Formula & System & Theory & Remark & Principal component of A(¹⁷⁷Hf) with the smallest absolute value [MHz] & Intermediate-magnitude principal value of the ¹⁷⁷Hf hyperfine tensor [MHz] & Hafnium-177 hyperfine interaction tensor eigenvalue farthest from zero [MHz] \\
\hline
baddeleyite-type hafnium oxide & yttrium–nitrogen defect pair (YHf–NO), charge +3, spin 1/2, on the O site with 3 Hf at a mean 2.08 Å, about C1 symmetry, nucleus: Hf with 7 O at 2.03 to 2.49 Å, 3.41 Å from the atom with the most spin & hybrid DFT (HSE06) & the isotropic part lacks core polarization & 6.15 & 6.24 & 9.68 \\